First-principles data

| Formula | Symmetry | Case | Functional | Result | experiment |
|---|---|---|---|---|---|
| Dy2MnSi4 | Cmcm | - | GGA-PBE | E_f -0.46 eV/atom | - |
| ordered W0.5Mo0.5S1.5Se0.5 | P3m1 | under 2 GPa | rev-vdW-DF2 | calculated band-gap energy 0.70 eV | - |
| calcium lead titanium oxide CaPbTi2O6 | Pmm2 | - | PBE0 | calculated minimum direct energy gap 5.115 eV | - |
| PtNiSi2 | Pmn21 | - | GGA-PBEsol | atomic volume 13.4 Å^3/atom | - |
| Y2Tl2S3O | Pm | (001) in-plane biaxial strain of +1% | r2SCAN+rVV10 | calculated minimum direct energy gap 2.179 eV | - |
| lithium cadmium chloride Li6CdCl8 | Fm-3m | - | MACE-MPA-0 (machine-learned potential) | E_f -1.76 eV/atom | - |
| Li2TaNbO6 | R-3 | +1.5% uniaxial strain along [0001] | GGA-PBE | average lateral strain -0.459 % | - |
| zirconium niobium aluminum carbide ZrNb3Al2C2 | P3m1 | - | DFT-LDA | atomic volume 14.7 Å^3/atom | - |
| lead nickel molybdenum oxide Pb2NiMoO6 | Fm-3m | - | PET-OMat-S (machine-learned potential) | lowest Γ-point phonon frequency excluding acoustic modes (imaginary reported as negative) -122.2 cm-1 | - |
| intermetallic NbMoRuCo | Pmmm | +1% biaxial strain in (100), no Poisson relaxation | GGA-PBEsol | density of electronic states g(E) within roughly 0.2 eV on either side of the Fermi level 1.097 states/eV per atom; Fermi-surface average of v_F 4.357 10⁵ m/s; strain energy 4.410 meV/atom; average in-plane stress (σ_xx + σ_yy)/2 (tensile > 0) 5.203 GPa | - |
| Cs2AuF4 | I4/mmm | - | MS2 | calculated band-gap energy 0.00 eV | - |
| NbO2 | Pa-3 | - | MACE-MPA-0 (machine-learned potential) | VRH shear modulus G 59.55 GPa; E_VRH 165.5 GPa; second-order elastic constant C11 346.7 GPa; second-order elastic constant C12 202.3 GPa; second-order elastic constant C44 52.33 GPa; ν_VRH 0.390 | NbO2 (tetragonal, I41/a): shear modulus = 97.19 GPa (296 K, Hill average from single-crystal constants, ultrasonic pulse), Poisson's ratio = 0.318 (298 K, Hill average from single-crystal constants, ultrasonic pulse) |